Computed values

| Compound | Space group | System | Method | Remark | Result |
|---|---|---|---|---|---|
| solid Ru(C9H5F3N3)2(CO)2 (C9H5F3N3 has SMILES FC(F)(F)c1cc(-c2ccccn2)[n-]n1) | - | molecular crystal, space group Pbca, 8 formula units per primitive cell | r2SCAN-D4//rev-vdW-DF2 | the same calculation in rev-vdW-DF2 missed its lab check on differences between like compounds | static energy of sublimation ΔE_sub, phonons and molecular vibrations excluded 167.2 kJ mol⁻¹; subl. enthalpy (298 K, ΔE_static − 2RT approximation) 162.3 kJ mol⁻¹; ΔE_disp (D4 part of the static sublimation energy) 97.5 kJ mol⁻¹ |
| cubic Y₂O₃ | Ia3̄ | Ni-for-Y substitution (NiY), charge 0, spin 1/2, on the Y site with 6 O at a mean 2.28 Å, about Ci symmetry, nucleus: Y with 6 O at 2.24 to 2.33 Å, 3.96 Å from the atom with the most spin, mean of 2 alike | r2SCAN on HSE06 geometries | - | site spin magnetisation (Voronoi-cell integration) 0.000 electrons |
| amorphous multicomponent oxide with In, Ga and Zn cations in a mole ratio of 3:1:1 | - | Ga atom (bonded to 4 O; 2.52 Å from the defect) at interstitial H (charge -1; as a hydroxyl; nearest metals Ga at 2.5 Å, In at 2.7 Å, Ga at 2.7 Å, In at 2.9 Å and Ga at 3.1 Å) | HSE06 on r2SCAN geometries | such values missed their lab check; a learned potential made the glass; it may ionize in a larger cell; metals trap two of the electrons, and in HSE06 such forms are almost never as stable as charge +1; includes a lasting rearrangement of the glass | NQCC C_Q for Ga-71 -7.6 MHz |
| third transition state in the aqueous cleavage of the Zr-O bond of Zr(OH)₂F-OZr(OH)₃ (a cluster model of ZrO₂) by HF with H₃O⁺ | - | 3 further explicit waters, etchant at 1 mol/L, its parts already together, a path on which the metal first binds the new group; at this point: Zr-O breaks | ωB97M-V/SMD//B3LYP-D4 | - | Zr–O(leaving group) Wiberg bond index 0.07; intrinsic atomic orbital partial charge on the central zirconium atom 1.86 e; IAO-derived partial atomic charge on the O being displaced -0.81 e |
| Pd2Si | P-62m | dissolved Pt, rich limits set by the pure elements or spontaneous vacancies, ignoring other compounds | optB86b-vdW on r2SCAN geometries | not checked against measurements; this route is in doubt | equilibrium interstitial diffusion activation energy Q in the Pd-rich limit, measured from its lowest-energy site 2.01 eV; equilibrium interstitial diffusion activation energy Q in the Si-rich limit, measured from its lowest-energy site 3.02 eV |
| the reaction SiH3N(CH3)2* → SiH2N(CH3)2* + H* on Ni/Si-terminated NiSi(111) precovered with 1.9 (EtCp) per nm² | - | 1.54 nm² cell | optB88-vdW//rev-vdW-DF2 | the same calculation in rev-vdW-DF2 missed its lab check on clean surfaces' barriers; the saddle has no imaginary mode on a rigid slab; any barrier to entering the layer is left out; the saddle is mainly another motion than the bond's breaking | ETS relative to the gas-phase reactant -0.70 eV |
| amorphous multicomponent oxide with In, Ga and Zn cations in a mole ratio of 5:1:6 | - | O vacancy holding one H (charge 0; as H on metal; the missing O was bonded to 1 In, 1 Ga and 1 Zn; nearest metals Zn at 1.7 Å, Ga at 1.8 Å, In at 2.3 Å, Zn at 3.4 Å and Zn at 3.5 Å) | HSE06 hybrid DFT | not checked against measurements; a learned potential made the glass; it may ionize in a larger cell | energy relative to the average of the two neighboring charge states (positive if this form is never stable) 0.83 eV |
| (110)-oriented silicon in which every top surface atom carries one H atom | - | etch step (*Si)(*SiH)SiBr2 + Br2(g) → (*Si)SiBr3 + *SiHBr (Br2 breaking the Si-Si chain bond; once the site has reacted with 1 HBr), 1.25 nm² cell | r2SCAN+rVV10 | a ligand bridges two atoms, which the equation doesn't show | shift in the out-of-plane dipole per cell relative to the pre-step surface (positive toward vacuum, after reaction and loss of any volatile product) -0.21 e Å |
| reaction Hf(CpH)Cl2* → HfCl2* + CpH* on Hf/N-terminated HfN(100) | - | - | harmonic transition-state theory on RPBE//rev-vdW-DF2 | only an estimate, as no saddle converged | log10 of the forward rate coefficient in s⁻¹ at 200 °C -0.8; log10 of the forward rate coefficient in s⁻¹ at 300 °C 1.5; log10 of the forward rate coefficient in s⁻¹ at 400 °C 3.1; 300 °C reverse rate constant per site at unit coverages, log10(k/s⁻¹) 6.9 |
| CH adlayer on Al-terminated D0₂₃ ZrAl₃(110) | - | 1.47 nm² cell | rev-vdW-DF2 | the surface itself rearranges; at best metastable in rev-vdW-DF2 | work function Φ at 12.2 nm⁻² 4.42 eV; mean atoms-in-molecules (Bader) net charge per adsorbate at 12.2 per square nanometre -2.05 e |
| Pd on W's site in free-standing monolayer 2H-WSe2 | - | - | rev-vdW-DF2 | such values missed their lab check | (1+/0) defect level above the top of the valence band 0.11 eV; (0/1−) defect level below the bottom of the conduction band 0.50 eV |
| gas-phase oxidative addition Ru(Me-amd)2(CO) + HI → RuH(Me-amd)2I(CO) | - | Me-amd: N,N'-dimethylacetamidinate | ωB97X-D3(BJ) | the path may end in a higher isomer of the product | separation in the product of the iodine and hydrogen atoms whose bond was cleaved 3.87 Å; Mayer bond order of the broken I-H bond in the product 0.00; interatomic distance R(Ru-I) of the newly created bond in the product 2.69 Å; Mayer bond order of the product's new ruthenium–iodine bond 0.94; interatomic distance R(Ru-H) of the newly created bond in the product 1.54 Å; Mayer bond order of the product's new ruthenium–hydrogen bond 0.82 |
| interstitially incorporated Ir in amorphous Ta₂O₅ | - | charge 0, mean over cells' lowest sites | r2SCAN+rVV10 on r2SCAN geometries | not checked against measurements; a learned potential made the glass | incorporation energy with respect to bulk Ir 3.37 eV; solution energy relative to a free Ir atom -4.21 eV |
| reaction Ir(hfac)(CO)2* + O* → Ir(CF3C(O)CC(CF3)O)(CO)2* + OH* on Ir(100) | - | hfac: hexafluoroacetylacetonate | harmonic transition-state theory on r2SCAN+rVV10//rev-vdW-DF2 | the same calculation in rev-vdW-DF2 missed its lab check on barriers | log10 of the forward reaction rate per site in s⁻¹ at unit coverages and 200 °C 2.5; log10 of the forward reaction rate per site in s⁻¹ at unit coverages and 300 °C 4.3; log10 of the forward reaction rate per site in s⁻¹ at unit coverages and 400 °C 5.7; 300 °C reverse rate constant per site at unit coverages, log10(k/s⁻¹) -0.4 |
| product complex for the gas-phase protonolysis reaction Ni(CH₂CHCH₂)₂ + HBr → Ni(CH₂CHCH₂)Br + CH₃CHCH₂ | - | singlet | ωB97M-V//ωB97X-D3(BJ) | not checked against measurements | relative enthalpy at 298 K (vs. separated reactants) -129.8 kJ mol⁻¹ |
| amorphous In-Ga-Zn oxide (In:Ga:Zn = 1:3:2) | - | Zn atom (neighbours O at 1.91, 2.01, 2.07 and 2.08 Å; nearest metal Ga at 3.08 Å; 2.51 Å from the defect) at interstitial H (charge +1; as a hydroxyl; nearest metals Zn at 2.5 Å, Zn at 2.5 Å, In at 2.6 Å, In at 2.7 Å and In at 2.8 Å) | r2SCAN meta-GGA | such values missed their lab check; a learned potential made the glass | zinc-67 quadrupolar coupling C_Q -17.2 MHz; quadrupolar asymmetry parameter ηQ 0.76 |